## Sc4AlN5 [R-3m]
SevenNet-0+D3(BJ) (machine-learned potential) results
C44: 121.8 GPa
Poisson's ratio (Voigt–Reuss–Hill average): 0.290
polycrystalline longitudinal sound velocity: 9.510 km s⁻¹
vt (polycrystal): 5.176 km s⁻¹
Debye temperature (elastic): 784.1 K